Calculated properties

- Mg2GeSiO6 (R3), -2% biaxial strain in the (0001) plane: GGA-PBEsol calculated bandgap 5.0 eV